Ba1 In9 Ir2 [P6/mmm, #191], Cd_In defect (10-fold site), 1 in 18; MACE-MPA-0 (machine-learned potential); substitutional energy: 0.15 eV
Al3 As6 B1 Ga2 [Pm, #6], In_Ga defect (site 2 of 2), 1 in 4; PBEsol; substitutional energy: 0.44 eV
Cd2 Ge1 P4 Si1 [I-4, #82], Se_P defect, 1 in 20; PBEsol (remark: doubtful); substitutional energy: 0.41 eV
CaCoNiGe2 [I-4m2], Fe substituting for Co, 1 in 5; HSE06 (remark: doubtful); substitutional energy: 0.23 eV
C3 Ta2 Ti1 V1 [R3m, #160], Si_C defect (next to 3 Ta and 3 V), 1 in 12; PET-OMat-S (machine-learned potential); substitutional energy: 2.07 eV
MgScNi4 [F-43m], Mn substituting for Ni, 1 in 16; r2SCAN+rVV10 (remark: doubtful: it includes the strain energy of another functional's geometry); substitutional energy: 0.19 eV
MgZn5S3Te3 [P3m1], Sb substituting for S (site 1 of 3), 1 in 9; BLYP (remark: doubtful: it includes the strain energy of another functional's geometry); substitutional energy: 2.34 eV
Ga3 In1 S1 Se3, Si_Ga defect (next to 1 In, 1 S and 2 Se) in a sheet, 1 in 12; PBEsol (remark: doubtful); substitutional energy: 1.55 eV
D0c Pt3Al, Fe_Al defect, 1 in 8; PET-OMat-S (machine-learned potential); substitutional energy: 2.27 eV
Ba2 Fe1 O6 W1 [Fm-3m, #225], Au_Fe defect, 1 in 4; PBEsol; substitutional energy: 4.28 eV
Sn1 Ti3 [I4/mmm, #139], vanadium-for-Ti substitution (site 1 of 2), 1 in 27; r2SCAN (remark: doubtful: the cells may be in different spin or electronic states, so their differences needn't come from the stated change); substitutional energy: 0.05 eV
As1 Ba1 Ga1 Rh2 [I4mm, #107], Pb_As defect, 1 in 5; PBEsol; substitutional energy: 1.69 eV
Nb2 S5 Se3 W2 [P1, #1], P_Se defect (site 1 of 3), 1 in 6; PET-MAD-S 1.6 (machine-learned potential) (remark: doubtful: it includes the strain energy of another functional's geometry); substitutional energy: 0.92 eV
La3Ru [Pnma], Fe substituting for Ru, 1 in 8; PBEsol; substitutional energy: 0.90 eV
Mg3 O7 Zn4 [C2, #5], Cl_O defect (site 3 of 4), 1 in 14; SevenNet-l3i5 (machine-learned potential); substitutional energy: 2.14 eV
Ag1 Au4 Mn1 [P4/mmm, #123], Mo_Mn defect, 1 in 4; MACE-MPA-0 (machine-learned potential) (remark: not the ground state); substitutional energy: 1.85 eV
Hf5Si4 [P41212], Sn substituting for Si (site 1 of 2), 1 in 16; r2SCAN; substitutional energy: 1.69 eV
Cu1 Ga2 Hf6 [P-62m, #189], Ge_Ga defect, 1 in 6; PBEsol (remark: doubtful); substitutional energy: -0.63 eV
Fe1 Si3 Zr3 [C2/m, #12], Mn_Fe defect, 1 in 6; HSE06; substitutional energy: 0.74 eV
Al2BPAs2 [P3m1], Cd substituting for Al (next to 3 As and 1 P), 1 in 8; MACE-MPA-0 (machine-learned potential); substitutional energy: 1.49 eV
stannite Cu2CdSnSe4, Al_Sn defect, 1 in 4; PBEsol; substitutional energy: -1.05 eV
Cd3 Hg1 Se2 Te2 [Pm, #6], P_Se defect (next to 3 Cd and 1 Hg), 1 in 8; HSE06; substitutional energy: 2.19 eV
Zr2BiAs [P63/mmc], In substituting for Bi, 1 in 8; rev-vdW-DF2 (remark: doubtful: it includes the strain energy of another functional's geometry); substitutional energy: 1.03 eV
C2 N1 Ti3 [C2/m, #12], Mo_Ti defect (site 2 of 2), 1 in 15; MACE-MPA-0 (machine-learned potential); substitutional energy: 1.52 eV